Crystal	Symmetry	Theory	Average volume per atom [Å^3/atom]
UFeSr2O6	P21/c	r2SCAN+U	14.1